formula, space group, theory, energy of mixing from BaCuO4 and SrCuO4 in the P-1 structure [meV/atom]
BaSrCu2O8, P1, DFT-r2SCAN, 6.793